Calculated properties

HISS run on V_O near the amorphous-Al2O3/SnO(001) interface, 4.9 Å from interface 2 in a-Al2O3, coordinated by 3 Al (remark: one site in one model; shallow levels aren't counted; a lower structure may be missing) finished: stable charge state across the SnO band gap = 2 e